| Formula | Symmetry | Functional | Result |
|---|---|---|---|
| Ba2 Mg2 O1 P2 | P6₃/mmc | DFT (r2SCAN) | mass density 4.011 g/cm^3; nearest-neighbor distance averaged over all atoms 2.470 angstrom; lattice parameter a 4.456 angstrom; lattice constant c 19.32 angstrom; average nearest-neighbor distance at the 3-coordinate P site 2.661 angstrom |
| Ba1 Ca1 O4 Sr2 | Cmmm | hybrid DFT (HSE06) | mass density 5.029 g/cm^3; nearest-neighbor distance averaged over all atoms 2.533 angstrom; lattice parameter a 7.322 angstrom; b-axis lattice constant 10.33 angstrom; lattice constant c 3.639 angstrom; mean interatomic distance between strontium and its 6 nearest neighbouring atoms 2.584 angstrom |
| MgCd2Be2Te5 | I-4m2 | DFT (r2SCAN) | mass density 5.087 g/cm^3; nearest-neighbor distance averaged over all atoms 2.648 angstrom; lattice parameter a 4.318 angstrom; lattice constant c 31.70 angstrom; average nearest-neighbor distance at the 4-coordinate Be site 2.526 angstrom |
| VZrCN | P4/nmm | DFT-PBEsol | mass density 6.608 g/cm^3; nearest-neighbor distance averaged over all atoms 2.067 angstrom; lattice parameter a 3.087 angstrom; lattice constant c 8.870 angstrom; average nearest-neighbor distance at the 6-coordinate Zr site 2.219 angstrom |
| Cu4 In3 O8 Y1 | R3̄m | DFT (r2SCAN) | mass density 5.971 g/cm^3; nearest-neighbor distance averaged over all atoms 1.924 angstrom; lattice parameter a 6.736 angstrom; lattice constant c 17.31 angstrom; mean interatomic distance between yttrium and its 6 nearest neighbouring atoms 2.265 angstrom; mean interatomic distance between indium and its 6 nearest neighbouring atoms 2.197 angstrom |
| Ba3 O6 Tl2 | I4/mmm | DFT (r2SCAN) | mass density 7.503 g/cm^3; nearest-neighbor distance averaged over all atoms 2.300 angstrom; lattice parameter a 4.343 angstrom; lattice constant c 21.51 angstrom; average nearest-neighbor distance at the 5-coordinate Tl site 2.199 angstrom |
| Cl6 Cs1 In1 Rb2 | R3 | hybrid DFT (HSE06) | mass density 2.828 g/cm^3; nearest-neighbor distance averaged over all atoms 2.773 angstrom; lattice parameter a 7.967 angstrom; lattice constant c 20.23 angstrom; average nearest-neighbor distance at the 6-coordinate Rb site 3.379 angstrom |
| As1 K1 Na1 Rb1 | F4̄3m | hybrid DFT (HSE06) | mass density 2.721 g/cm^3; nearest-neighbor distance averaged over all atoms 3.533 angstrom; lattice parameter a 8.159 angstrom; average nearest-neighbor distance at the 8-coordinate Na site 3.533 angstrom |
| MoSi2-type AlAu₂ | I4/mmm | DFT (r2SCAN) | mass density 14.23 g/cm^3; nearest-neighbor distance averaged over all atoms 2.732 angstrom; lattice parameter a 3.337 angstrom; lattice constant c 8.824 angstrom; average nearest-neighbor distance at the 10-coordinate Al site 2.793 angstrom |
| Li2 S1 Se2 Si1 | Imm2 | hybrid DFT (HSE06) | mass density 3.015 g/cm^3; nearest-neighbor distance averaged over all atoms 2.308 angstrom; lattice parameter a 3.679 angstrom; b-axis lattice constant 11.88 angstrom; average nearest-neighbor distance at the 4-coordinate Si site 2.245 angstrom |
| LaAg2InO4 | P-3m1 | hybrid DFT (HSE06) | mass density 6.423 g/cm^3; nearest-neighbor distance averaged over all atoms 2.125 angstrom; lattice parameter a 3.571 angstrom; lattice constant c 12.49 angstrom; average nearest-neighbor distance at the 2-coordinate Ag site 2.063 angstrom |
| Sc4Cu3 | R-3m | DFT (r2SCAN) | mass density 4.698 g/cm^3; nearest-neighbor distance averaged over all atoms 2.751 angstrom; lattice parameter a 4.550 angstrom; lattice constant c 21.91 angstrom; average nearest-neighbor distance at the 8-coordinate Cu site 2.785 angstrom |